Calculated properties

gaseous GeHMe2Cl, name: chlorodimethylgermane
functional: ωB97M-V without VV10//ωB97X-D3(BJ)
μ_tot: 2.74 D

reaction cyclo[CCCHCHCH]* → CCHCHCHC* on Si/Ti-terminated C54-TiSi2(131) (axes a < b < c)
functional: optB88-vdW//rev-vdW-DF2
remark: the same calculation in rev-vdW-DF2 missed its lab check
energy barrier for the surface reaction from the adsorbed initial state: 1.56 eV

SiOCH, modeled as methylated amorphous SiO2 with 2.8 Si-CH3 and 1.4 OH per nm², AlCl3 adsorbed on a full inhibitor layer of (dimethylamino)trimethylsilane (bound by SiMe3(NMe2) + H* → SiC3H9* + C2H7N; 0.7 per nm²), supercell area of 1.45 nm²
functional: r2SCAN+rVV10
remark: one patch of a glass that a learned potential made; the slab may have a lower form
d(Al_ads–O_surf), shortest: 1.93 Å
height of the precursor's Al relative to the undisturbed layer's topmost non-H atom: -1.5 Å
net charge of the adsorbed molecule by Bader charge analysis: 0.01 e

MeOH adsorbed on a free sheet of graphene, intact molecule, surface coverage 0.77 nm^-2
functional: r2SCAN+rVV10
shortest nonbonded distance from H of the adsorbed species to C of the substrate surface: 2.65 Å
largest C-H bond length change upon adsorption: 0.009 Å
largest C-O bond length change upon adsorption: -0.002 Å
largest O-H bond length change upon adsorption: 0.001 Å